Computed values

At the revTPSS level, LaPbSbO6 (P312) (on the lattice of LaSnSbO6) shows a computed band gap of 2.71 eV.
At the DFT (PBEsol) level, GaBAs2 (P-4m2) (under 6 GPa) shows a computed band gap of 0.20 eV.
According to sX-LDA, Si7C (I-42m) has a computed band gap of 0.65 eV.
At the HSE06 hybrid DFT level, GeSb2Se4 (R-3m) shows a computed band gap of 0.42 eV.
According to HSE12, ScLaSi2 (Amm2) has a computed band gap of 0.00 eV.
At the DFT (PBEsol) level, Rb2NbF4 (I4/mmm) (with the lattice vectors of Cs2NbF4) shows a computed band gap of 0.00 eV.
According to HISS, SbSO (I4/mmm) (remark: doubtful) has a computed band gap of 0.63 eV.
According to DFT-LDA, LaHS2 (P2_1/m) (uniaxial strain ε = -3% along [100]) has a computed band gap of 2.31 eV.